Simulation summary

With PBE0+SOC, we obtain for In<sub>4</sub>RbI<sub>5</sub> (I4/m) (+2.25% biaxial strain parallel to (001)) a calculated smallest direct gap of 3.125 eV, an energy relative to the unstrained cell of 4.242 meV/atom and a mean in-plane stress, positive in tension of 0.611 GPa.
Calculations on Mg2Zn2S3Te (Cmmm) with PBEsol yield a formation energy of -0.8 eV/atom.
With PBEsol+DMFT, we obtain for rock-salt CrN (Fm-3m) a calculated band gap of 0.3 eV.
With MACE-MPA-0 (machine-learned potential), we obtain for VGe2 (P6222) a formation energy of -0.2 eV/atom.